DFT results

Crystal; Space group; Case; Theory; Remark; ⁹¹Zr Fermi contact term A_iso [MHz]
monoclinic ZrO2; P21/c; F on O's site next to Nb on Zr's site, charge +1, spin 1/2, on the O site with 3 Zr at a mean 2.09 Å, about C1 symmetry, nucleus: Zr with 7 O at 2.05 to 2.29 Å, 3.37 Å from the atom with the most spin; hybrid DFT (HSE06); "hardly checked against measurements for such a metal; the isotropic part is numerically unsure by about 3 MHz; the isotropic part lacks core polarization"; -6.97